First-principles data

La4Co2PdAuC2 in I4/mmm; r2SCAN (remark: doubtful: the cell and its end members may not have kept one structure); excess enthalpy over a mechanical mixture of P4/mmm La2CoPdC and P4/mmm La2CoAuC -0.240 meV/atom